Calculated properties

With r2SCAN + spin-orbit coupling, we obtain for p-type conduction in CaS₂O₃·6H₂O (space group P1̄) (remark: The holes are so heavy that they may hop rather than move in bands, which the calculation assumes) a thermopower at 900 K for a doping level of 1e+18 cm⁻³ of 828 μV/K, a thermopower at 900 K for a doping level of 1e+19 cm⁻³ of 630 μV/K, a thermopower at 900 K for a doping level of 1e+20 cm⁻³ of 431 μV/K and a thermopower at 900 K for a doping level of 1e+21 cm⁻³ of 230 μV/K.
Calculations on holes in Cd3Te2S (space group P3m1) with HSE06 + spin-orbit coupling yield a thermopower at 900 K for a doping level of 1e+18 cm⁻³ of 389 μV/K, a thermopower at 900 K for a doping level of 1e+19 cm⁻³ of 339 μV/K, a thermopower at 900 K for a doping level of 1e+20 cm⁻³ of 159 μV/K and a thermopower at 900 K for a doping level of 1e+21 cm⁻³ of 83 μV/K.
With r2SCAN + spin-orbit coupling, we obtain for p-type conduction in ZnBeS₂ (space group Pmc2₁) a thermopower at 900 K for a doping level of 1e+18 cm⁻³ of 666 μV/K, a thermopower at 900 K for a doping level of 1e+19 cm⁻³ of 469 μV/K, a thermopower at 900 K for a doping level of 1e+20 cm⁻³ of 280 μV/K and a thermopower at 900 K for a doping level of 1e+21 cm⁻³ of 139 μV/K.
Calculations on p-type conduction in neighborite (sodium magnesium fluoride) with HSE06 + spin-orbit coupling (remark: The holes are so heavy that they may hop rather than move in bands, which the calculation assumes) yield a thermopower at 900 K for a doping level of 1e+18 cm⁻³ of 976 μV/K, a thermopower at 900 K for a doping level of 1e+19 cm⁻³ of 778 μV/K, a thermopower at 900 K for a doping level of 1e+20 cm⁻³ of 580 μV/K and a thermopower at 900 K for a doping level of 1e+21 cm⁻³ of 382 μV/K.
Calculations on electron carriers in Bi₃TaO₇ (space group C222₁) with r2SCAN + spin-orbit coupling yield a thermopower at 900 K for a doping level of 1e+18 cm⁻³ of -751 μV/K, a thermopower at 900 K for a doping level of 1e+19 cm⁻³ of -553 μV/K, a thermopower at 900 K for a doping level of 1e+20 cm⁻³ of -354 μV/K and a thermopower at 900 K for a doping level of 1e+21 cm⁻³ of -158 μV/K.
With r2SCAN + spin-orbit coupling, we obtain for electron carriers in (NH₄)₂NaAlF₆ (space group Fm3̄m) a thermopower at 900 K for a doping level of 1e+18 cm⁻³ of -556 μV/K, a thermopower at 900 K for a doping level of 1e+19 cm⁻³ of -359 μV/K and a thermopower at 900 K for a doping level of 1e+20 cm⁻³ of -174 μV/K.
Calculations on electron carriers in Cd₂TeSe (space group P4̄m2) with HSE06 + spin-orbit coupling yield a thermopower at 900 K for a doping level of 1e+18 cm⁻³ of -356 μV/K and a thermopower at 900 K for a doping level of 1e+19 cm⁻³ of -175 μV/K.
Calculations on electron carriers in BaCa₄Se₅ (space group C2/m) with r2SCAN + spin-orbit coupling yield a thermopower at 900 K for a doping level of 1e+18 cm⁻³ of -639 μV/K, a thermopower at 900 K for a doping level of 1e+19 cm⁻³ of -441 μV/K, a thermopower at 900 K for a doping level of 1e+20 cm⁻³ of -248 μV/K and a thermopower at 900 K for a doping level of 1e+21 cm⁻³ of -81 μV/K.
With HSE06 + spin-orbit coupling, we obtain for p-type conduction in magnesium scandium sulfide (space group Fd3̄m) a thermopower at 900 K for a doping level of 1e+18 cm⁻³ of 738 μV/K, a thermopower at 900 K for a doping level of 1e+19 cm⁻³ of 539 μV/K, a thermopower at 900 K for a doping level of 1e+20 cm⁻³ of 344 μV/K and a thermopower at 900 K for a doping level of 1e+21 cm⁻³ of 163 μV/K.
With HSE06 + spin-orbit coupling, we obtain for p-type conduction in Ca₃SnH₂ (space group Cmcm) a thermopower at 900 K for a doping level of 1e+18 cm⁻³ of -150 μV/K, a thermopower at 900 K for a doping level of 1e+19 cm⁻³ of 260 μV/K, a thermopower at 900 K for a doping level of 1e+20 cm⁻³ of 290 μV/K and a thermopower at 900 K for a doping level of 1e+21 cm⁻³ of 148 μV/K.
With HSE06 + spin-orbit coupling, we obtain for p-type conduction in InP₅ (space group Pmc2₁) a thermopower at 900 K for a doping level of 1e+18 cm⁻³ of 424 μV/K, a thermopower at 900 K for a doping level of 1e+19 cm⁻³ of 475 μV/K, a thermopower at 900 K for a doping level of 1e+20 cm⁻³ of 286 μV/K and a thermopower at 900 K for a doping level of 1e+21 cm⁻³ of 118 μV/K.
Calculations on holes in BaSi2B2O8 (space group Pnma) with HSE06 + spin-orbit coupling (remark: The holes are so heavy that they may hop rather than move in bands, which the calculation assumes) yield a thermopower at 900 K for a doping level of 1e+18 cm⁻³ of 821 μV/K, a thermopower at 900 K for a doping level of 1e+19 cm⁻³ of 622 μV/K, a thermopower at 900 K for a doping level of 1e+20 cm⁻³ of 424 μV/K and a thermopower at 900 K for a doping level of 1e+21 cm⁻³ of 223 μV/K.
With r2SCAN + spin-orbit coupling, we obtain for holes in Ba2Sr2P2O (space group I4/mmm) (remark: The undoped crystal's own electrons and holes change the coefficient by 10 μV/K or more up to 10¹⁸ per cm³ at 900 K, and the second set's often at heavier doping and lower temperature too. Those values hang on the gap, and on giving electrons and holes the same relaxation time. r2SCAN usually makes a gap too narrow. HSE06 gives these bands a gap of 1.19 eV) a thermopower at 900 K for a doping level of 1e+18 cm⁻³ of 462 μV/K, a thermopower at 900 K for a doping level of 1e+19 cm⁻³ of 481 μV/K, a thermopower at 900 K for a doping level of 1e+20 cm⁻³ of 296 μV/K and a thermopower at 900 K for a doping level of 1e+21 cm⁻³ of 153 μV/K.
With HSE06 + spin-orbit coupling, we obtain for electron carriers in scandium iodide (space group R3̄) a thermopower at 900 K for a doping level of 1e+18 cm⁻³ of -807 μV/K, a thermopower at 900 K for a doping level of 1e+19 cm⁻³ of -609 μV/K, a thermopower at 900 K for a doping level of 1e+20 cm⁻³ of -410 μV/K and a thermopower at 900 K for a doping level of 1e+21 cm⁻³ of -210 μV/K.
With r2SCAN + spin-orbit coupling, we obtain for electrons in LaPtSbO6 (space group P312) a thermopower at 900 K for a doping level of 1e+18 cm⁻³ of -819 μV/K, a thermopower at 900 K for a doping level of 1e+19 cm⁻³ of -621 μV/K, a thermopower at 900 K for a doping level of 1e+20 cm⁻³ of -423 μV/K and a thermopower at 900 K for a doping level of 1e+21 cm⁻³ of -226 μV/K.
Calculations on electron carriers in trirutile-type lithium hexafluorogermanate with HSE06 + spin-orbit coupling yield a thermopower at 900 K for a doping level of 1e+18 cm⁻³ of -609 μV/K, a thermopower at 900 K for a doping level of 1e+19 cm⁻³ of -412 μV/K, a thermopower at 900 K for a doping level of 1e+20 cm⁻³ of -221 μV/K and a thermopower at 900 K for a doping level of 1e+21 cm⁻³ of -69 μV/K.
Calculations on p-type conduction in Cd₃ZnO₄ (space group P4̄3m) with HSE06 + spin-orbit coupling yield a thermopower at 900 K for a doping level of 1e+18 cm⁻³ of 792 μV/K, a thermopower at 900 K for a doping level of 1e+19 cm⁻³ of 624 μV/K, a thermopower at 900 K for a doping level of 1e+20 cm⁻³ of 426 μV/K and a thermopower at 900 K for a doping level of 1e+21 cm⁻³ of 232 μV/K.
Calculations on electron carriers in BiCuO₂ (space group C2/m) with r2SCAN + spin-orbit coupling (remark: The undoped crystal's own electrons and holes change the coefficient by 10 μV/K or more up to 10¹⁸ per cm³ at 900 K, and the second set's often at heavier doping and lower temperature too. Those values hang on the gap, and on giving electrons and holes the same relaxation time. r2SCAN usually makes a gap too narrow. HSE06 gives these bands a gap of 1.86 eV) yield a thermopower at 900 K for a doping level of 1e+18 cm⁻³ of -477 μV/K, a thermopower at 900 K for a doping level of 1e+19 cm⁻³ of -333 μV/K and a thermopower at 900 K for a doping level of 1e+20 cm⁻³ of -154 μV/K.
With HSE06 + spin-orbit coupling, we obtain for p-type conduction in Ag₃Cu₃P₂S₈ (space group P1) a thermopower at 900 K for a doping level of 1e+18 cm⁻³ of 683 μV/K, a thermopower at 900 K for a doping level of 1e+19 cm⁻³ of 485 μV/K, a thermopower at 900 K for a doping level of 1e+20 cm⁻³ of 297 μV/K and a thermopower at 900 K for a doping level of 1e+21 cm⁻³ of 151 μV/K.
With HSE06 + spin-orbit coupling, we obtain for p-type conduction in Sr₂SnBiP (space group P2₁/m) a thermopower at 900 K for a doping level of 1e+18 cm⁻³ of -189 μV/K, a thermopower at 900 K for a doping level of 1e+19 cm⁻³ of 135 μV/K, a thermopower at 900 K for a doping level of 1e+20 cm⁻³ of 241 μV/K and a thermopower at 900 K for a doping level of 1e+21 cm⁻³ of 86 μV/K.
Calculations on p-type conduction in BaNbVO₆ (space group P3) with r2SCAN + spin-orbit coupling yield a thermopower at 900 K for a doping level of 1e+18 cm⁻³ of 842 μV/K, a thermopower at 900 K for a doping level of 1e+19 cm⁻³ of 644 μV/K, a thermopower at 900 K for a doping level of 1e+20 cm⁻³ of 446 μV/K and a thermopower at 900 K for a doping level of 1e+21 cm⁻³ of 256 μV/K.
With r2SCAN + spin-orbit coupling, we obtain for electron carriers in BiInSe₂ (space group R3m) (remark: The undoped crystal's own electrons and holes change the coefficient by 10 μV/K or more up to 10¹⁸ per cm³ at 300 K, up to 10¹⁹ at 600 K and up to 10²⁰ at 900 K, and the second set's often at heavier doping and lower temperature too. Those values, of which some even have their sign reversed, hang on the gap, and on giving electrons and holes the same relaxation time. r2SCAN usually makes a gap too narrow. HSE06 gives these bands a gap of 0.20 eV) a thermopower at 900 K for a doping level of 1e+18 cm⁻³ of 24 μV/K, a thermopower at 900 K for a doping level of 1e+19 cm⁻³ of -53 μV/K, a thermopower at 900 K for a doping level of 1e+20 cm⁻³ of -205 μV/K and a thermopower at 900 K for a doping level of 1e+21 cm⁻³ of -102 μV/K.
With HSE06 + spin-orbit coupling, we obtain for electron carriers in Bi₂Sn₃Se₆ (space group R3̄m) a thermopower at 900 K for a doping level of 1e+18 cm⁻³ of 93 μV/K, a thermopower at 900 K for a doping level of 1e+19 cm⁻³ of 77 μV/K and a thermopower at 900 K for a doping level of 1e+20 cm⁻³ of -61 μV/K.
Calculations on holes in Mg5Si2O8F2 (space group P21/c) with r2SCAN + spin-orbit coupling yield a thermopower at 900 K for a doping level of 1e+18 cm⁻³ of 798 μV/K, a thermopower at 900 K for a doping level of 1e+19 cm⁻³ of 600 μV/K, a thermopower at 900 K for a doping level of 1e+20 cm⁻³ of 401 μV/K and a thermopower at 900 K for a doping level of 1e+21 cm⁻³ of 204 μV/K.